Computed values

| Compound | System | Functional | Remark | Result |
|---|---|---|---|---|
| a-In-Zn-O (cation ratio In:Zn = 1:3) | Zn atom (with a share of the trapped electrons; neighbours O at 2.00, 2.09 and 2.14 Å; nearest metal Zn at 2.47 Å; 1.85 Å from the defect) at an O vacancy holding one H (charge -1; as H on metal; the missing O was bonded to 1 In and 3 Zn; nearest metals Zn at 1.5 Å, Zn at 1.9 Å, In at 2.2 Å, Zn at 2.7 Å and Zn at 2.9 Å) | DFT-r2SCAN | not checked against measurements; a learned potential made the glass; it may ionize in a larger cell; metals trap two of the electrons, and in HSE06 such forms are almost never as stable as charge +1; without the cell's charged background, about 0.2 eV higher per unit of positive charge; with the core hole its sign may differ | initial-state ΔBE(Zn 1s) vs. the Zn mean in the defect-free film 0.88 eV; initial-state Zn 1s core-level binding energy shift relative to the same atom in the defect-free structure 0.36 eV |
| In-Ga-Zn oxide (amorphous, 3:1:1 metal atomic ratio) | Zn atom (bonded to 4 O; 3.47 Å from the defect) at interstitial H (charge +1; as a hydroxyl; nearest metals Ga at 2.4 Å, Zn at 2.4 Å, Zn at 2.7 Å, In at 3.0 Å and In at 3.2 Å) | DFT-r2SCAN | not checked against measurements; a learned potential made the glass; without the cell's charged background, about 0.2 eV higher per unit of positive charge; with the core hole its sign may differ | initial-state ΔBE(Zn 1s) vs. the Zn mean in the defect-free film -0.45 eV; initial-state Zn 1s core-level binding energy shift relative to the same atom in the defect-free structure 0.04 eV |
| a-Ga2O3 | O atom (bonded to 3 Ga; 1.99 Å from the defect) at interstitial H (charge -1; as a hydroxyl; nearest metals Ga at 2.4 Å, Ga at 2.5 Å, Ga at 2.7 Å, Ga at 2.9 Å and Ga at 3.2 Å) | DFT-r2SCAN | not checked against measurements; a learned potential made the glass; metals trap two of the electrons; includes a lasting rearrangement of the glass; without the cell's charged background, about 0.2 eV higher per unit of positive charge; with the core hole its sign may differ | initial-state ΔBE(O 1s) vs. the O mean in the defect-free film -0.71 eV; initial-state O 1s core-level binding energy shift relative to the same atom in the defect-free structure -0.12 eV |
| WSe2 (2H polytype, P63/mmc) containing 6.7×10²⁰ Sn atoms per cm³ on 4.17% of its W lattice sites | bulk layered compound, periodically repeated neutral dopant, undoped r2SCAN+rVV10 lattice parameters, site symmetry -6m2, scalar-relativistic | r2SCAN on r2SCAN+rVV10 geometries | not checked against measurements; another form is close in energy, and other methods may prefer it | calculated shift in bandgap energy from the undoped to the doped crystal (host-like band edges) 0.100 eV |